When monoclinic BiSbSeTe2 in #5 is calculated with r2SCAN+D3(BJ), the volume per atom is 32.4 Å³ per atom.
When a sheet of SnPbSe2 is calculated with DFT (r2SCAN) (remark: doubtful), the IP is 5.70 eV.